Simulation summary

- initially unpassivated platinum (110) surface with chlorine adsorbed to an areal density of 4.6 atoms/nm², periodic surface cell, 0.87 nm² in area: r2SCAN+rVV10 (remark: from a provisional projection; its electronic state is in doubt; r2SCAN+rVV10's magnetism here may be an artefact) mean Cl-Pt ICOHP for added chlorine bonded to 2 Pt -2.34 eV, mean Cl-Pt bond order (ICOBI) for added Cl bonded to 2 Pt 0.35